Crystal & Symmetry & Method & Mean distance from the Y site to its 4 nearest neighbours [Å] \\
\hline
Ga₂YScN₄ & Pm, #6 & DFT-PBEsol & 2.223 \\